First-principles data

an Mg atom occupying an Cu site in amorphous Cu50Ta50 (site average) was studied in RPBE on r2SCAN geometries (remark: not checked against measurements; a learned potential made the glass; only 1 site gave a value; sites were chosen for an easy hop of the host's atom), where its migration barrier into a neighboring Cu vacancy equals 0.72 eV.